First-principles data

tetragonal Ca4CdO5 (I4/m, no. 87); HSEsol; magnetic moment 0.00 μB/atom